Compound & Symmetry & System & Method & Remark & Result \\
\hline
AgSn & I4/m & (100) surface, 10.6 Å film & DFT-LDA & - & density of states within about 0.2 eV of the Fermi energy 0.436 states/eV per atom \\
PdAuAg4 & C2/m & (100) surface, 12.8 Å film & DFT (PBEsol) & - & density of states within about 0.2 eV of the Fermi energy 0.302 states/eV per atom \\
Y2CrMoCSi2 & Cm & - & vdW-DF2 & - & density of states within about 0.2 eV of the Fermi energy 0.360 states/eV per atom \\
Zr2Si & P-62m & (10-10) facet, 6.3-Å-thick slab & AM05 & - & density of states within about 0.2 eV of the Fermi energy 1.533 states/eV per atom \\
Y3PBi2 & P-3m1 & (10-10) facet, 14.6-Å-thick slab & hybrid DFT (HSE06) & - & density of states within about 0.2 eV of the Fermi energy 0.282 states/eV per atom \\
ZnAu5Sr & - & (100) film, ≈11-Å-thick layer & DFT (PBEsol) & doubtful & density of states within about 0.2 eV of the Fermi energy 0.322 states/eV per atom \\
Ca2MgPd2 & Immm & (100) surface, 10.8 Å film & DFT (PBEsol) & - & density of states within about 0.2 eV of the Fermi energy 0.487 states/eV per atom \\
V7Si & I4/mmm & - & BEEF-vdW & - & density of states within about 0.2 eV of the Fermi energy 1.402 states/eV per atom \\
Zr2N & I41/amd & (110) surface, 7.9 Å film & r2SCAN+rVV10 & - & density of states within about 0.2 eV of the Fermi energy 0.731 states/eV per atom \\
YMg5Ba4 & P4/mmm & (110) facet, 8.7-Å-thick slab & hybrid DFT (HSE06) & - & density of states within about 0.2 eV of the Fermi energy 0.982 states/eV per atom \\
C14 Laves phase Tc2Sc & - & (10-10) facet, 9.0-Å-thick slab & DFT-LDA & - & density of states within about 0.2 eV of the Fermi energy 0.886 states/eV per atom \\
Si2C & I41/amd & (110) surface, 6.9 Å film & BLYP & - & density of states within about 0.2 eV of the Fermi energy 0.200 states/eV per atom \\
CoGe2 & C2/m & (100) facet, 10.8-Å-thick slab & DFT (r2SCAN) & - & density of states within about 0.2 eV of the Fermi energy 0.489 states/eV per atom \\
ZnAgMgSr & R3m & - & WC & - & density of states within about 0.2 eV of the Fermi energy 0.515 states/eV per atom; average band velocity magnitude at EF 6.607 10⁵ m/s \\
HfTaS2Se2 & Cm & sheet, 1 layer & rev-vdW-DF2 & - & density of states within about 0.2 eV of the Fermi energy 0.406 states/eV per atom \\
Pt2B & Pnnm & (010) facet, 13.9-Å-thick slab & hybrid DFT (HSE06) & doubtful & density of states within about 0.2 eV of the Fermi energy 0.195 states/eV per atom \\